Compound	Symmetry	Case	Functional	Remark	Result
Ga2O	P63mc	-	MS-PBEl	-	near-Fermi-level density of states (DOS, window half-width ≈ 0.2 eV) 0.133 states/eV per atom
orthorhombic AlAuTa2	Cmm2	-	PBEsol	-	ΔEf -0.18 eV per atom
orthorhombic PtPd2Cs2Se4	Fmmm	under biaxial strain of +1.5% in the (010) plane	AM05	-	computed direct gap Eg,dir 1.145 eV
hexagonal CoTiGe	P-62m	under biaxial strain of +3.6% in the (0001) plane	r2SCAN	doubtful: the cells may be in different spin or electronic states, so their differences needn't come from the stated change	near-Fermi-level density of states (DOS, window half-width ≈ 0.2 eV) 0.535 states/eV per atom; spin polarization near EF 15.64 %; highest spin moment of any atom 1.369 μ_B; E(ε) − E(0) -11.04 meV atom⁻¹; average of the two in-plane principal stresses (tension taken as positive) -1.098 GPa